DFT results

At the DFT-r2SCAN level, a cubic ordered Ba0.5Ca0.5Au(110) slab in Fm-3m (5.3 Å slab) (remark: doubtful) shows a near-Fermi-level density of states (DOS, window half-width ≈ 0.2 eV) of 0.756 states/eV per atom.
At the HISS level, a cubic NiPdSb(110) slab in F-43m (6.2 Å slab) shows a calculated band gap of 0.0 eV.
According to MACE-MPA-0 (machine-learned potential), the (010) surface of Mg2Cd2HgS5 in Cm (6.1 Å film) has a surface energy γ of 0.4 J/m^2.
According to PET-OMAD-S (machine-learned potential), an orthorhombic WTa5(010) slab in Cmmm (13.9 Å slab) has a surface energy γ of 2.5 J/m^2.
According to TM, B substituting for Al in In3Ga3Al2N8 in C222 (25% B) has a calculated maximum gap around the Fermi energy of 1.032 eV and a calculated E_LUMO − E_HOMO of 1.032 eV.
According to PET-OMAD-S (machine-learned potential), Ge substituting for In in Pt7In in Fm-3m (1 in 4) has a substitutional energy of 0.2 eV.
At the DFT-r2SCAN level, Zn substituting for Al (8-fold site) in MnFe4Al3 in P4/mmm (1 in 12) shows a near-Fermi-level density of states (DOS, window half-width ≈ 0.4 eV) of 0.956 states/eV per atom, a spin polarisation in the vicinity of the Fermi level of -36.99 %, a total spin magnetic moment of the cell of 28.98 Bohr magnetons and a highest spin magnetic moment among all atomic sites of 2.037 Bohr magnetons.
According to WC, a substitutional Pd impurity at the Pt site (PdPt) (site 1 of 2) in rhombohedral Au3Pt4 in R-3m (dopant: Pd, 25%) has a near-Fermi-level density of states (DOS, window half-width ≈ 0.4 eV) of 1.019 states/eV per atom.
At the DFT (LDA) level, a neutral Rh-on-Ir antisite defect (RhIr) in tetragonal RhIrTi4 in P4/mmm (24 atoms per supercell, pure elements as reference) (remark: doubtful: it includes the strain energy of another functional's geometry) shows an E_f of 0.3 eV.
At the PBEsol+DMFT level, tetragonal Co3Fe2 in I4/mmm shows a largest lasting magnetic moment of any d shell in the paramagnetic regime of 2.246 Bohr magnetons and a maximum instantaneous local moment of a d shell of 2.579 Bohr magnetons.
At the DFT-r2SCAN level, an orthorhombic PbCs2BrI3(001) slab in Immm (9.5 Å slab) shows a surface energy γ of 0.1 J/m^2.
According to HISS, an orthorhombic Mg3SSe2(001) slab in Immm (11.4 Å slab) has a calculated band gap of 2.6 eV.
According to PET-OMat-S (machine-learned potential), an orthorhombic Al3CuCoRh(010) slab in Amm2 (4.1 Å slab) has a surface energy γ of 1.5 J/m^2.
At the HISS level, an orthorhombic AlGaInP3(110) slab in Cmc2_1 (11.6 Å slab) shows a calculated band gap of 2.6 eV.
At the TM level, Te substituting for Cl (site 3 of 4) in SrCl4 in P-1 (1 in 24) (remark: doubtful: it includes the strain energy of another functional's geometry) shows a substitutional energy of 0.7 eV.
According to DFT-r2SCAN, a substitutional Ta impurity at the W site (Ta_W) in tetragonal V2WO6 in P4_2/mnm (1/4 substitution) has a near-Fermi-level density of states (DOS, window half-width ≈ 0.4 eV) of 0.295 states/eV per atom, a spin polarisation in the vicinity of the Fermi level of 98.88 %, a total spin magnetic moment of the cell of 15 Bohr magnetons and a highest spin magnetic moment among all atomic sites of 1.569 Bohr magnetons.
According to PET-OMat-S (machine-learned potential), tetragonal SrTe3 in P-42_1m has a bulk modulus K of 34 GPa.
At the DFT-r2SCAN level, a substitutional Tl impurity at the In site (TlIn) (site 3 of 3) in monoclinic In3AuSr2 in Cm (1/12 substitution) shows a cell parameter a of 11.64 Å, a b-axis lattice constant of 4.905 Å, a unit-cell edge length c of 7.954 Å, an average bond length at the dopant site (4 nearest neighbors) of 3.018 Å and an atomic volume change ΔΩ/Ω_0 of 0.382 %.
At the DFT-r2SCAN level, monoclinic BiSc4Se2 in P2_1/m shows a cell parameter a of 3.934 Å, a b-axis lattice constant of 12.75 Å and a unit-cell edge length c of 6.640 Å.
At the DFT-PBEsol level, a neutral vanadium-on-Ca antisite defect in orthorhombic VCa2O3 in Immm (36 atoms per supercell, pure elements as reference) shows an E_f of 3.0 eV.
At the DFT-HSE06 level, a monoclinic In3NAsSb(010) slab in Cm (6.1 Å slab) shows an EA of 4.1 eV.
At the optB88-vdW level, Cr2Ga2SeS5 in Cm shows a calculated band gap of 0.9 eV.
According to DFT-PBEsol, orthorhombic TiPt4Si3 in Cmm2 (remark: doubtful: the cells may differ in a second way, such as a distortion that only some of them made, so their differences needn't come from the stated change) has a near-Fermi-level density of states (DOS, window half-width ≈ 0.4 eV) of 0.413 states/eV per atom.
According to DFT-r2SCAN, a substitutional Ge impurity at the S site (GeS) (site 3 of 3) in hexagonal Ga2S3 in P6_1 (1/18 substitution) has a substitutional energy of 2.3 eV.
According to SevenNet-0 (machine-learned potential), SrCaZnN2 in I4mm has a bulk modulus K of 63 GPa.
According to DFT-PBEsol, the (11-20) surface of BaTiH4 in R-3m (6.9 Å film) has a work function Φ of 1.6 eV.
At the vdW-DF2 level, a substitutional Ga impurity at the In site (GaIn) in hexagonal InAg5 in P-62m (1/6 substitution) shows a near-Fermi-level density of states (DOS, window half-width ≈ 0.4 eV) of 0.278 states/eV per atom.
At the DFT-PBEsol level, tetragonal Au5Cu3Sc2Ca6 in I4mm shows a near-Fermi-level density of states (DOS, window half-width ≈ 0.4 eV) of 0.654 states/eV per atom and a mixing energy relative to Ca3ScAu4 and Ca3ScCu4 in the P4/mmm structure of -2.112 meV atom⁻¹.
At the PET-OMat-S (machine-learned potential) level, tetragonal NiCaPN in P4/nmm (remark: without LO-TO splitting) shows an ω_max(Γ) of 950 cm⁻¹.
At the WC level, a trigonal Sn2CaTe3(10-10) slab in P-3m1 (15.4 Å slab) shows an IP of 4.8 eV.
According to SevenNet-0+D3(BJ) (machine-learned potential), monoclinic As4O2SeS3 in Cm has a mean atomic volume of 20 Å^3/atom.
According to DFT-PBEsol, Zr3Pt2PdZn3 in P-62m has a lowest optical phonon frequency at Γ (imaginary shown as negative) of 97.44 cm⁻¹.